compound; symmetry; case; method; remark; result
VWS3Se; Imm2; neutral W vacancy, 24-atom cell, chemical potentials of the pure elements; DFT (LDA); doubtful: it includes the strain energy of another functional's geometry; ΔEf 6.2 eV
In2Ba3Ge2 (100) surface; Immm; 8.9 Å thick film; DFT-r2SCAN; -; N(E) within ~0.2 eV of EF 0.860 states/eV per atom
Ba4Na4Se3SF4; I4mm; -; DFT-HSE06; -; volume per atom 24 Å^3/atom
GeSi13; Cm; As substituting for Si (site 7 of 7), 1 in 65; r2SCAN+rVV10; -; substitution energy E_sub 0.5 eV
Zn2Sn2AsP2Sb; P1; -; DFT-HSE06; doubtful: it includes the strain energy of another functional's geometry; enthalpy of mixing ΔH_mix from the C2 end members Zn2Sn2As3Sb and Zn2Sn2P3Sb -2.732 meV atom⁻¹
TaSiTe; P4/nmm; isolated sheet, layer count 1; DFT (LDA); -; N(E) within ~0.2 eV of EF 0.438 states/eV per atom
SnGe5C2; Cm; P substituting for C (next to 4 Ge), 1 in 8; DFT-HSE06; -; substitution energy E_sub -1.5 eV
Bi2In6Co (10-10) surface; P-62m; 6.9 Å thick film; r2SCAN+rVV10; doubtful; N(E) within ~0.2 eV of EF 0.589 states/eV per atom
Ni2Co2Fe; Cm; -; DFT-r2SCAN; -; "N(E) within ~0.4 eV of EF 0.942 states/eV per atom; spin polarization near the Fermi level -72.23 %; maximum local spin moment 2.809 μ_B"
CuAu4Pd3; C2/m; -; DFT-PBEsol; -; Debye temperature from elastic wave velocities 223.4 K
A15 Cr3Ge; -; -; PBEsol+DMFT; -; "largest long-lived d-shell local moment in the paramagnetic state 0.188 μ_B; maximum instantaneous local moment of a d shell 1.960 μ_B"
GaSrSi; P-6m2; -; r2SCAN+SOC; -; N(E) within ~0.4 eV of EF 0.330 states/eV per atom